{"compound": "Mg3 Mo7 O24", "space_group": "P21, No. 4", "method": "r2SCAN+U", "net moment [μB/atom]": 0.0}
{"compound": "O5 S1 Sn1", "space_group": "P4122, No. 91", "method": "HSE06", "net moment [μB/atom]": 0.0}
{"compound": "Nb6As2S7", "space_group": "P-62m", "method": "B3LYP", "net moment [μB/atom]": 0.0}
{"compound": "HfZrI8", "space_group": "C2", "method": "r2SCAN", "net moment [μB/atom]": 0.0}
{"compound": "TaTe2", "space_group": "Cmc21", "method": "optB86b-vdW", "net moment [μB/atom]": 0.0}
{"compound": "Na4Cu6Mg2As4S13", "space_group": "I-42m", "method": "HSE06", "net moment [μB/atom]": 0.0}
{"compound": "Cu8 P2 S5", "space_group": "Pmn21, No. 31", "method": "r2SCAN", "net moment [μB/atom]": 0.0}
{"compound": "AgVTeO6", "space_group": "P-31c", "method": "r2SCAN", "net moment [μB/atom]": 0.0}
{"compound": "Hf1 Li2 O3", "space_group": "Cmmm, No. 65", "method": "r2SCAN", "net moment [μB/atom]": 0.0}
{"compound": "Co5 Ge1 Mn1 Si1", "space_group": "Pmmn, No. 59", "method": "r2SCAN", "net moment [μB/atom]": 1.3}
{"compound": "Sr4Zr3N5", "space_group": "R-3m", "method": "r2SCAN", "net moment [μB/atom]": 0.0}
{"compound": "Al1 Ir2 O6", "space_group": "Cmmm, No. 65", "method": "r2SCAN", "net moment [μB/atom]": 0.0}
{"compound": "Ru1 Se1 Te1", "space_group": "Pmn21, No. 31", "method": "r2SCAN", "net moment [μB/atom]": 0.0}
{"compound": "RhZr24O47", "space_group": "P1", "method": "PBEsol", "net moment [μB/atom]": 0.0}
{"compound": "Ag1 Au1 O6 V2", "space_group": "C2/c, No. 15", "method": "r2SCAN+U", "net moment [μB/atom]": 0.0}
{"compound": "H2 Na2 Te1 Zn1", "space_group": "Cmc21, No. 36", "method": "r2SCAN+rVV10", "net moment [μB/atom]": 0.0}
{"compound": "ordered Ga1.5Al0.5O3", "space_group": "P21/m, No. 11", "method": "HSE06", "net moment [μB/atom]": 0.0}
{"compound": "Ca2NbSbO7", "space_group": "Ima2", "method": "r2SCAN", "net moment [μB/atom]": 0.0}
{"compound": "Be1 Fe4 Si1 Ti1 W1", "space_group": "I41md, No. 109", "method": "r2SCAN", "net moment [μB/atom]": 0.0}
{"compound": "Ga2 Ge4 Mo3", "space_group": "Fdd2, No. 43", "method": "r2SCAN+rVV10", "remark": "the magnetic order is undecided", "net moment [μB/atom]": 0.1}
{"compound": "Cs1 Hf6 Sc16 Te36", "space_group": "R3, No. 146", "method": "r2SCAN+rVV10", "net moment [μB/atom]": 0.0}
{"compound": "RuSi", "space_group": "Pnma", "method": "r2SCAN", "net moment [μB/atom]": 0.0}
{"compound": "Al2 Ge5 O13", "space_group": "P-1, No. 2", "method": "r2SCAN+rVV10", "net moment [μB/atom]": 0.0}
{"compound": "Al1 Mg1 Sb1 Se1", "space_group": "Pca21, No. 29", "method": "r2SCAN+rVV10", "net moment [μB/atom]": 0.0}